A surface N atom (bonded to 3 Al, and to Si of the adsorbate; 0.2 Å above the adsorbate-free surface's top heavy atom) beside reacted SiMe3Cl (split into C3H9Si (on Al and N) and Cl (on Al)) on bare AlN(10-10) (coverage 1.08 per nm²) was studied in r2SCAN+rVV10 (remark: other products may be lower), where its distance from N to its nearest bonded Al neighbour equals 1.94 Å, its maximum N–Al bond length equals 1.95 Å and its length of the N-Si bond to the adsorbed species equals 1.78 Å.